At the DFT (PBEsol) level, a substitutional cobalt impurity at the iridium site (CoIr) in MoCr4Ir in No. 216 (sublattice concentration 1/4) shows a unit-cell edge length a of 6.640 Å, an average nearest-neighbor distance at the 16-coordinate dopant site of 2.768 Å and an atomic volume change ΔΩ/Ω_0 of -0.735 %.

According to TM, NaLiMgZrSe4 in No. 10 has a hole conductivity effective mass (directional harmonic mean) of 0.461 m_e and an E_mix (ref. Na2MgZrSe4 and Li2MgZrSe4, both P2/m) of 16.93 meV atom⁻¹.

At the r2SCAN+D3(BJ) level, a nanosheet of ordered Sb2S0.5Se0.5Te2 in No. 8 (2-layer stack) (remark: doubtful) shows an electron affinity χ of 4.04 eV.

According to r2SCAN+rVV10, Zn substituting for Pt in Fe4Pt in I4/m (1 in 5) has an electronic density of states near the Fermi level (within about 0.4 eV) of 0.509 states/eV per atom, a near-E_F spin polarization of -44.83 %, a net spin magnetisation per cell of 58.2 μB and a highest spin moment of any atom of 2.974 μB.